Computed values

Calculations on amorphous tin zinc oxide (Sn:Zn = 1:1 in atomic ratio) with interstitial hydrogen (averaged over 5 sites with Sn1Zn1 surroundings) with HSE06 (remark: a learned potential made the glass; not checked against measurements; in r2SCAN it would probably ionise first at some sites) yield a min. hopping barrier (single hop), H moving among metals, charge state -1 of 0.89 eV. Calculations on a-In-Ga-Zn-O (In:Ga:Zn = 2:1:3) containing an F_i defect (average over sites) with r2SCAN (remark: a learned potential made the glass; not checked against measurements; a lower hop is often missed; one hop doesn't show how mobile it is) yield a lowest barrier to a single site-to-site hop of F, q = -1 of 0.92 eV. With HISS, we obtain for a-In-Ga-Zn-O (In:Ga:Zn = 5:1:6) containing an O_i defect (average over sites) (remark: a learned potential made the glass; not checked against measurements; it may sooner change its charge at some sites; a lower hop is often missed) a lowest single-hop barrier (charge -2, the spare oxide ion moves on) of 0.82 eV.